DFT results

Within TASK on r2SCAN geometries, MgZnO2 (Pmc21) with Nb on 6.25% of the Mg sites (1.3×10²¹ cm⁻³) (ordered alloy, periodic array of neutral dopants, at the undoped r2SCAN lattice, no spin-orbit coupling) (remark: not checked against measurements) is found to have a Fermi level above the conduction band edge of 1.000 eV. Within r2SCAN, MgZnO2 (Pmc21) with In on 3.12% of the Zn sites (6.6×10²⁰ cm⁻³) (ordered alloy, periodic array of neutral dopants, at the undoped r2SCAN lattice, no spin-orbit coupling) (remark: not checked against measurements) is found to have a Fermi level above the conduction band edge (undoped host with as many electrons in rigid bands) of 0.752 eV and a density of states at the Fermi level (undoped host with as many electrons in rigid bands) of 1.6e+21 per eV per cm³. H_O-doped TiO2 anatase (I41/amd) at 3.12% O-site occupancy (1.8×10^21 cm^-3) (periodically repeated neutral dopants, lattice constants fixed at the undoped r2SCAN values, no SOC) was studied in HSE06 on r2SCAN geometries (remark: not checked against measurements; the Fermi level is uncertain), where its Fermi level above the conduction band edge equals 0.511 eV. bulk GaAs (F-43m) in which 1.56% of the gallium sites are occupied by zirconium (impurity density 3.4×10²⁰ cm⁻³) (periodically repeated neutral dopants, lattice constants fixed at the undoped r2SCAN values, no SOC) was studied in r2SCAN (remark: not checked against measurements; dopant states pin the Fermi level, so the carrier count is an estimate), where its Fermi level above the conduction band edge equals 0.172 eV. Within LAK on r2SCAN geometries, ZnO (hexagonal, P63mc) with 6.25% Mo occupancy on the Zn site (2.6×10²¹ cm⁻³) (periodic charge-neutral dopants, lattice of the undoped crystal from r2SCAN, site point group m, no spin-orbit coupling) (remark: not checked against measurements; another form is close in energy, and other methods may prefer it) is found to have a Fermi level above the conduction band edge (undoped host with as many electrons in rigid bands) of 1.737 eV and a density of states at the Fermi level (undoped host with as many electrons in rigid bands) of 3.3e+21 per eV per cm³. Within LAK on r2SCAN geometries, Zn2SnO4 (P4122) with F on 3.12% of the O sites (1.5×10²¹ cm⁻³) (periodic array of neutral dopants, site beside 3 Zn and 1 Sn, at the undoped r2SCAN lattice, site symmetry 1, no spin-orbit coupling) (remark: not checked against measurements; another form is close in energy, and other methods may prefer it) is found to have a Fermi level above the conduction band edge (undoped host with as many electrons in rigid bands) of 1.361 eV and a density of states at the Fermi level (undoped host with as many electrons in rigid bands) of 2.2e+21 per eV per cm³. Within TASK on r2SCAN geometries, bulk CdTe (F-43m) in which 1.56% of the tellurium sites are occupied by chlorine (impurity density 2.3×10²⁰ cm⁻³) (periodic dopant array, charge state q = 0, cell fixed to the undoped r2SCAN+rVV10 lattice, no SOC) (remark: not checked against measurements) is found to have a Fermi level above the conduction band edge (undoped host with as many electrons in jellium) of 0.665 eV. HfS2 (P-3m1) with 11.1% Ta substitution for Hf (1.7×10²¹ cm⁻³) (bulk layered structure, periodically repeated neutral impurities, r2SCAN+rVV10 lattice of the pure host, spin-orbit coupling not included) was studied in LAK on r2SCAN+rVV10 geometries (remark: not checked against measurements), where its Fermi level above the conduction band edge (undoped host with as many electrons in rigid bands) equals 0.179 eV and its density of states at the Fermi level (undoped host with as many electrons in rigid bands) equals 1.6e+22 per eV per cm³. Within r2SCAN, bulk CdTe (F-43m) in which 3.12% of the tellurium sites are occupied by iodine (impurity density 4.5×10²⁰ cm⁻³) (periodic dopant array, charge state q = 0, cell fixed to the undoped r2SCAN+rVV10 lattice, no SOC) (remark: not checked against measurements) is found to have a Fermi level above the conduction band edge (undoped host with as many electrons in rigid bands) of 1.003 eV and a density of states at the Fermi level (undoped host with as many electrons in rigid bands) of 1.9e+21 per eV per cm³. Ge-substituted R3m InGaZnO4 (Ga-site fraction 4%, dopant density 4.9×10²⁰ cm⁻³) (crystalline, separate Ga and Zn layers, periodic dopants (q = 0), undoped r2SCAN cell, w/o SOC) was studied in LAK on r2SCAN geometries (remark: not checked against measurements), where its Fermi level above the conduction band edge (undoped host with as many electrons in jellium) equals 0.763 eV. Within TASK on r2SCAN geometries, heavily germanium-doped BP (F-43m, 1.3×10²¹ dopant atoms/cm³ on 3.12% of the boron sites) (periodically repeated neutral dopants, lattice constants fixed at the undoped r2SCAN values, no SOC) (remark: not checked against measurements) is found to have a Fermi level above the conduction band edge (undoped host with as many electrons in jellium) of 0.318 eV. ZnO (space group P6_3mc) doped with 5.9×10²⁰ cm⁻³ of Lu replacing 1.39% of the Zn atoms (periodically repeated neutral dopants, lattice constants fixed at the undoped r2SCAN values, no SOC) was studied in r2SCAN (remark: not checked against measurements), where its Fermi level above the conduction band edge equals 0.860 eV. InAlP2(P-4m2):Te_P 6.25%, 1.4×10²¹ cm⁻³ (atomically ordered alloy, neutral dopants on a regular lattice, r2SCAN cell of the dopant-free crystal, SOC off) was studied in r2SCAN (remark: not checked against measurements; the sampled k-points may miss some valleys), where its Fermi level above the conduction band edge (undoped host with as many electrons in jellium) equals 0.383 eV. Within r2SCAN, InN (P63mc) with S on 2.78% of the N sites (8.9×10²⁰ cm⁻³) (periodic array of neutral dopants, at the undoped r2SCAN lattice, no spin-orbit coupling) (remark: not checked against measurements) is found to have a Fermi level above the conduction band edge (undoped host with as many electrons in rigid bands) of 1.582 eV and a density of states at the Fermi level (undoped host with as many electrons in rigid bands) of 1.7e+21 per eV per cm³. Zn2SnO4 (P4122) with 6.25% of the Zn sites occupied by Mo (1.5×10²¹ cm⁻³) (r2SCAN cell dimensions of the dopant-free crystal, periodic neutral dopants on 6-coordinate sites with O ligands, spin-orbit effects excluded) was studied in LAK on r2SCAN geometries (remark: not checked against measurements), where its Fermi level above the conduction band edge (undoped host with as many electrons in rigid bands) equals 1.361 eV and its density of states at the Fermi level (undoped host with as many electrons in rigid bands) equals 2.2e+21 per eV per cm³. Within TASK on r2SCAN geometries, bulk ZnTe (F-43m) in which 3.12% of the zinc sites are occupied by aluminum (impurity density 5.6×10²⁰ cm⁻³) (periodic dopant array, charge state q = 0, cell fixed to the undoped r2SCAN+rVV10 lattice, no SOC) (remark: not checked against measurements) is found to have a Fermi level above the conduction band edge (undoped host with as many electrons in rigid bands) of 0.473 eV and a density of states at the Fermi level (undoped host with as many electrons in rigid bands) of 3.8e+21 per eV per cm³. Within r2SCAN, heavily bromine-doped ZnSe (F-43m, 1.4×10²¹ dopant atoms/cm³ on 6.25% of the selenium sites) (periodically repeated neutral dopants, lattice constants fixed at the undoped r2SCAN values, no SOC) (remark: not checked against measurements) is found to have a Fermi level above the conduction band edge (undoped host with as many electrons in rigid bands) of 1.350 eV and a density of states at the Fermi level (undoped host with as many electrons in rigid bands) of 6e+21 per eV per cm³. Within HSE06 on r2SCAN geometries, S-doped InAlP2 (P4̅m2), 3.12% S_P, 6.8×10²⁰ cm⁻³ (atomically ordered alloy, neutral dopants on a regular lattice, r2SCAN cell of the dopant-free crystal, SOC off) (remark: not checked against measurements; the sampled k-points may miss some valleys) is found to have a Fermi level above the conduction band edge (undoped host with as many electrons in jellium) of 0.309 eV. Within TASK on r2SCAN geometries, bulk InSb (F-43m) in which 1.56% of the antimony sites are occupied by selenium (impurity density 2.3×10²⁰ cm⁻³) (periodic dopant array, charge state q = 0, cell fixed to the undoped r2SCAN+rVV10 lattice, no SOC) (remark: not checked against measurements) is found to have a Fermi level above the conduction band edge (undoped host with as many electrons in rigid bands) of 0.899 eV and a density of states at the Fermi level (undoped host with as many electrons in rigid bands) of 1.9e+21 per eV per cm³. heavily carbon-doped BAs (F-43m, 2.3×10²¹ dopant atoms/cm³ on 6.25% of the boron sites) (periodically repeated neutral dopants, lattice constants fixed at the undoped r2SCAN values, no SOC) was studied in TASK on r2SCAN geometries (remark: not checked against measurements; the band is ill-defined at some k-points; the Fermi level is uncertain), where its Fermi level above the conduction band edge equals 0.423 eV. 2H-WS2 (P63/mmc) with I on 6.25% of the S sites (2.3×10²¹ cm⁻³) (bulk layered crystal, periodic array of neutral dopants, at the undoped r2SCAN+rVV10 lattice, no spin-orbit coupling) was studied in TASK on r2SCAN+rVV10 geometries (remark: not checked against measurements), where its Fermi level above the conduction band edge (undoped host with as many electrons in rigid bands) equals 0.218 eV and its density of states at the Fermi level (undoped host with as many electrons in rigid bands) equals 1.6e+22 per eV per cm³. α-Ga2O3 (R-3c) doped with H on 2.08% of the O sites (1.3×10²¹ cm⁻³) (periodically repeated neutral dopants, lattice constants fixed at the undoped r2SCAN values, no SOC) was studied in HSE06 on r2SCAN geometries (remark: not checked against measurements), where its Fermi level above the conduction band edge (undoped host with as many electrons in rigid bands) equals 1.294 eV and its density of states at the Fermi level (undoped host with as many electrons in rigid bands) equals 1.9e+21 per eV per cm³. MgZnO2, Pmc2₁ phase, with 6.25% of Zn replaced by Nb (1.3 × 10^21 cm^-3) (atomically ordered alloy, neutral dopants on a regular lattice, r2SCAN cell of the dopant-free crystal, SOC off) was studied in r2SCAN (remark: not checked against measurements), where its Fermi level above the conduction band edge (undoped host with as many electrons in rigid bands) equals 1.096 eV and its density of states at the Fermi level (undoped host with as many electrons in rigid bands) equals 2.3e+21 per eV per cm³. Within HSE06 on r2SCAN geometries, MgZnO2, Pmc2₁ phase, with 6.25% of Mg replaced by Sb (1.3 × 10^21 cm^-3) (ordered alloy host, neutral dopants in a periodic supercell, lattice fixed at undoped r2SCAN values, Cs site, without spin-orbit coupling) (remark: not checked against measurements; another form is close in energy, and other methods may prefer it; the Fermi level is uncertain) is found to have a Fermi level above the conduction band edge of 0.731 eV.